DFT results

MgHg₃Se₃Te [Amm2, orthorhombic] was studied in PBEsol, where its D_calc equals 6.917 g/cm³, its avg. NN distance r_NN equals 2.661 Å, its lattice parameter a equals 4.394 Å, its lattice parameter b equals 8.758 Å, its lattice parameter c equals 12.36 Å and its ⟨d⟩ from the Hg site to its 4 NNs equals 2.703 Å.
Hg₂ZnSe₃ [P-3m1, trigonal] was studied in r²SCAN, where its D_calc equals 8.838 g/cm³, its avg. NN distance r_NN equals 2.766 Å, its lattice parameter a equals 3.946 Å, its lattice parameter c equals 9.801 Å and its ⟨d⟩ from the Se site to its 6 NNs equals 2.806 Å.